Task: estimate the the Bethe-Salpeter equation (on r2SCAN's bands) result for Li₂Sn(OH)₆·2H₂O (P2₁/c, No. 14).
Answer: Bethe-Salpeter binding energy E_b of the first singlet exciton 1.249 eV, E(S_1) − E(T_1) 273.3 meV, lowest bright exciton oscillator strength for optimally polarised light 2.9 per nm³, total oscillator strength f_tot of the first bright exciton 0.98 per nm³, energy spacing from the lowest singlet exciton (S_1) to the first nondark one 254 meV and E(first bright exciton) − E(S_1) 254 meV

Task: estimate the the Bethe-Salpeter equation (on r2SCAN's bands) result for Ca2PdV2O8 (P-1).
Answer: Bethe-Salpeter binding energy E_b of the first singlet exciton 1.509 eV, E(first bright exciton) − E(S_1) 997 meV, energy spacing from the lowest singlet exciton (S_1) to the first nondark one 997 meV, total oscillator strength f_tot of the first bright exciton 0.28 per nm³, lowest bright exciton oscillator strength for optimally polarised light 0.8 per nm³ and E(S_1) − E(T_1) 408.1 meV

Q: What does the Bethe-Salpeter equation (on r2SCAN's bands) give for thortveitite (Sc2Si2O7) (C2/m) (gap: G0W0)?
A: The Bethe-Salpeter binding energy E_b of the first singlet exciton is 1.361 eV, the energy spacing from the lowest singlet exciton (S_1) to the first nondark one is 0.000 meV and the E(S_1) − E(T_1) is 50.0 meV.

Q: What does the Bethe-Salpeter equation (on r2SCAN's bands) give for Cs2AgVSe4 (Ibam)?
A: The Bethe-Salpeter binding energy E_b of the first singlet exciton is 0.795 eV, the energy spacing from the lowest singlet exciton (S_1) to the first nondark one is 258 meV and the E(S_1) − E(T_1) is 122.6 meV.

Q: What does the Bethe-Salpeter equation (on r2SCAN's bands) give for Mo₂BaK₂O₈ (R3m, No. 160) (gap: G0W0)?
A: The Bethe-Salpeter binding energy E_b of the first singlet exciton is 2.630 eV, the E(first bright exciton) − E(S_1) is 425 meV, the energy spacing from the lowest singlet exciton (S_1) to the first nondark one is 138 meV, the total oscillator strength f_tot of the first bright exciton is 0.23 per nm³, the lowest bright exciton oscillator strength for optimally polarised light is 0.3 per nm³ and the E(S_1) − E(T_1) is 434.8 meV.

Q: What does the Bethe-Salpeter equation (on r2SCAN's bands) give for ordered K₀.₅Na₀.₅MgHF₂ (Immm, No. 71)?
A: The Bethe-Salpeter binding energy E_b of the first singlet exciton is 1.239 eV, the E(first bright exciton) − E(S_1) is 118 meV, the energy spacing from the lowest singlet exciton (S_1) to the first nondark one is 118 meV, the total oscillator strength f_tot of the first bright exciton is 3.45 per nm³, the lowest bright exciton oscillator strength for optimally polarised light is 10.3 per nm³ and the E(S_1) − E(T_1) is 713.8 meV.

Task: estimate the the Bethe-Salpeter equation (on r2SCAN's bands) result for (HXe)(CN) (R3m, No. 160).
Answer: Bethe-Salpeter binding energy E_b of the first singlet exciton 1.535 eV, E(S_1) − E(T_1) 1273.3 meV, lowest bright exciton oscillator strength for optimally polarised light 32.1 per nm³, total oscillator strength f_tot of the first bright exciton 10.69 per nm³, energy spacing from the lowest singlet exciton (S_1) to the first nondark one 0.000 meV and E(first bright exciton) − E(S_1) 0.000 meV

Task: estimate the the Bethe-Salpeter equation (on r2SCAN's bands) result for NH₄Zn₄RhZr₃F₂₄ (P1, No. 1).
Answer: Bethe-Salpeter binding energy E_b of the first singlet exciton 4.238 eV, energy spacing from the lowest singlet exciton (S_1) to the first nondark one 3597 meV and E(S_1) − E(T_1) 573.0 meV

Q: What does the Bethe-Salpeter equation (on r2SCAN's bands) give for CsFeAlH6 (P312)?
A: The Bethe-Salpeter binding energy E_b of the first singlet exciton is 1.060 eV, the E(first bright exciton) − E(S_1) is 673 meV, the energy spacing from the lowest singlet exciton (S_1) to the first nondark one is 0.000 meV, the total oscillator strength f_tot of the first bright exciton is 0.43 per nm³, the lowest bright exciton oscillator strength for optimally polarised light is 0.6 per nm³ and the E(S_1) − E(T_1) is 334.9 meV.

Q: What does the Bethe-Salpeter equation (on r2SCAN's bands) give for K2(NO3)(N3) (Pmn21)?
A: The Bethe-Salpeter binding energy E_b of the first singlet exciton is 3.595 eV, the E(S_1) − E(T_1) is 411.2 meV, the lowest bright exciton oscillator strength for optimally polarised light is 0.9 per nm³, the total oscillator strength f_tot of the first bright exciton is 0.30 per nm³, the energy spacing from the lowest singlet exciton (S_1) to the first nondark one is 2019 meV and the E(first bright exciton) − E(S_1) is 2073 meV.

Q: What does the Bethe-Salpeter equation (on r2SCAN's bands) give for Ba3WO6 (Fm-3m)?
A: The Bethe-Salpeter binding energy E_b of the first singlet exciton is 0.926 eV, the E(S_1) − E(T_1) is 249.3 meV, the lowest bright exciton oscillator strength for optimally polarised light is 0.6 per nm³, the total oscillator strength f_tot of the first bright exciton is 0.61 per nm³, the energy spacing from the lowest singlet exciton (S_1) to the first nondark one is 343 meV and the energy spacing from the lowest singlet (S_1) to the first bright excitonic state is 343 meV.

Q: What does the Bethe-Salpeter equation (on r2SCAN's bands) give for GaSeCl (P3̄m1, No. 164)?
A: The Bethe-Salpeter binding energy E_b of the first singlet exciton is 0.163 eV, the E(first bright exciton) − E(S_1) is 0.000 meV, the energy spacing from the lowest singlet exciton (S_1) to the first nondark one is 0.000 meV, the total oscillator strength f_tot of the first bright exciton is 1.09 per nm³ and the lowest bright exciton oscillator strength for optimally polarised light is 1.6 per nm³.

Task: estimate the the Bethe-Salpeter equation (on r2SCAN's bands) result for Rb₂GeCl₆ (Fm3̄m, No. 225).
Answer: Bethe-Salpeter binding energy E_b of the first singlet exciton 1.163 eV, E(first bright exciton) − E(S_1) 631 meV, energy spacing from the lowest singlet exciton (S_1) to the first nondark one 631 meV, total oscillator strength f_tot of the first bright exciton 0.82 per nm³, lowest bright exciton oscillator strength for optimally polarised light 0.8 per nm³ and E(S_1) − E(T_1) 227.8 meV

Task: estimate the the Bethe-Salpeter equation (on r2SCAN's bands) result for Rb7Na3Er4GeF24 (R3) (gap: G0W0).
Answer: Bethe-Salpeter binding energy E_b of the first singlet exciton 1.923 eV, total oscillator strength f_tot of the first bright exciton 1.72 per nm³, lowest bright exciton oscillator strength for optimally polarised light 2.6 per nm³ and E(S_1) − E(T_1) 1708.6 meV

Task: estimate the the Bethe-Salpeter equation (on r2SCAN's bands) result for TaScBi₂Ba₄O₁₂ (P2/m, No. 10) (gap: G0W0).
Answer: Bethe-Salpeter binding energy E_b of the first singlet exciton 0.299 eV, total oscillator strength f_tot of the first bright exciton 1.48 per nm³ and lowest bright exciton oscillator strength for optimally polarised light 4.4 per nm³

Task: estimate the the Bethe-Salpeter equation (on r2SCAN's bands) result for CrKr₂F₁₀ (R3̄m, No. 166).
Answer: Bethe-Salpeter binding energy E_b of the first singlet exciton 2.341 eV, E(first bright exciton) − E(S_1) 945 meV, energy spacing from the lowest singlet exciton (S_1) to the first nondark one 545 meV, total oscillator strength f_tot of the first bright exciton 0.11 per nm³, lowest bright exciton oscillator strength for optimally polarised light 0.2 per nm³ and E(S_1) − E(T_1) 608.7 meV

Task: estimate the the Bethe-Salpeter equation (on r2SCAN's bands) result for BaB₃N₃F₂ (P1̄, No. 2).
Answer: Bethe-Salpeter binding energy E_b of the first singlet exciton 1.110 eV, E(first bright exciton) − E(S_1) 22 meV, energy spacing from the lowest singlet exciton (S_1) to the first nondark one 22 meV, total oscillator strength f_tot of the first bright exciton 4.17 per nm³, lowest bright exciton oscillator strength for optimally polarised light 12.5 per nm³ and E(S_1) − E(T_1) 124.3 meV

Task: estimate the the Bethe-Salpeter equation (on r2SCAN's bands) result for PH4Br (P4/nmm).
Answer: Bethe-Salpeter binding energy E_b of the first singlet exciton 0.561 eV, energy spacing from the lowest singlet exciton (S_1) to the first nondark one 0.000 meV and E(S_1) − E(T_1) 150.6 meV

Task: estimate the the Bethe-Salpeter equation (on r2SCAN's bands) result for PdBa₃O₄ (Cmcm, No. 63).
Answer: Bethe-Salpeter binding energy E_b of the first singlet exciton 0.679 eV, E(S_1) − E(T_1) 396.4 meV, lowest bright exciton oscillator strength for optimally polarised light 1.2 per nm³, total oscillator strength f_tot of the first bright exciton 0.38 per nm³, energy spacing from the lowest singlet exciton (S_1) to the first nondark one 169 meV and E(first bright exciton) − E(S_1) 169 meV

Task: estimate the the Bethe-Salpeter equation (on r2SCAN's bands) result for CdRbCl₃ (Pnma, No. 62) (gap: G0W0).
Answer: Bethe-Salpeter binding energy E_b of the first singlet exciton 0.814 eV, E(first bright exciton) − E(S_1) 0.000 meV, energy spacing from the lowest singlet exciton (S_1) to the first nondark one 0.000 meV, total oscillator strength f_tot of the first bright exciton 0.70 per nm³, lowest bright exciton oscillator strength for optimally polarised light 2.1 per nm³ and E(S_1) − E(T_1) 358.8 meV